{"compound": "SrRu₂Ga₂C", "space_group": "P4/mmm", "method": "r2SCAN", "elongation of the equilibrium shape": 1, "flatness of the equilibrium shape": 1.18, "share of the equilibrium shape on its main form of face [%]": 31, "mean surface energy of the equilibrium shape [J/m²]": 1.40, "formation energy of a 5 nm particle [eV per atom]": -0.177, "sphericity of the equilibrium shape": 0.95}
{"compound": "La₂W₁₉O₅₇", "space_group": "P-1", "method": "r2SCAN", "bulk modulus [GPa]": 235}
{"compound": "InZr₃N₂(10-11) surface", "space_group": "P6₃/mmc", "method": "r2SCAN", "surface energy [J/m2]": 1.6}
{"compound": "C15 CaPt₂", "method": "PBEsol", "shear modulus [GPa]": 68, "Young's modulus [GPa]": 178}
{"compound": "Ba₂Mg₂Al₁₅", "space_group": "R-3m", "method": "r2SCAN", "computed band gap [eV]": 0.0}
{"compound": "Hf₃TcIn₂", "space_group": "P4/mmm", "method": "r2SCAN", "volume [Å³/atom]": 20}
{"compound": "Co₂FeGe(1 1 1) surface", "space_group": "P4/mmm", "system": "slab: large", "method": "RPBE", "adsorption energy of C by RPBE [eV]": 2.68, "adsorption energy of O by RPBE [eV]": 0.11, "adsorption energy of C less that of O by RPBE [eV]": 2.576}
{"compound": "1T-zirconium ditelluride", "space_group": "P-3m1", "system": "neutral zirconium monovacancy, Zr-rich", "method": "r²SCAN+rVV10", "defect formation energy [eV]": 5.1}
{"compound": "Sc₇In₂₄SbS₄₈", "space_group": "R3", "method": "r²SCANh", "volume [Å³/atom]": 22}
{"compound": "MoNiB2", "space_group": "Pnma", "system": "(001) surface, no spin", "method": "r2SCAN", "work function [eV]": 4.5}
{"compound": "B2 ScIr(1 1 0) surface", "space_group": "Pm-3m", "method": "r²SCAN+rVV10", "surface energy [J/m2]": 2.4}
{"compound": "Mg₁₆CdAl₁₂", "space_group": "I-43m", "method": "r2SCAN", "density [g/cm³]": 2.38, "energy above competing phases [meV/atom]": 28, "cohesive energy [eV/atom]": 2.46, "states at Fermi level [per eV per atom]": 0.31}
{"compound": "tantalum arsenide(0 0 1) surface", "space_group": "I4₁md", "system": "slab: large", "method": "r2SCAN", "adsorption energy of O by r2SCAN [eV]": -2.66}
{"compound": "Cu₃TiS₄(1 0 0) surface", "space_group": "P-43m", "method": "r2SCAN", "adsorption energy of whole H2 in r2SCAN [eV]": -0.67}
{"compound": "Dy2InGe2", "space_group": "P4/mbm", "method": "r2SCAN", "density [g/cm³]": 8.63, "energy above competing phases [meV/atom]": -1, "states at Fermi level [per eV per atom]": 0.44}
{"compound": "Cu₈Ge₃(1 1 3) surface", "space_group": "C2/m", "method": "r2SCAN", "work function [eV]": 4.7}